{"formula": "Ru(MeCp)2 adsorbed on Ru(0001) precovered with 1.3 (MeCp) per nm²", "case": "lateral cell area: 1.59 nm²", "xc": "r2SCAN+rVV10//rev-vdW-DF2", "remark": "the same calculation in rev-vdW-DF2 missed its lab check on clean surfaces", "adsorption energy (negative if bound) [eV]": -1.30, "change in adsorption energy from the clean surface (positive if weaker) [eV]": 0.34}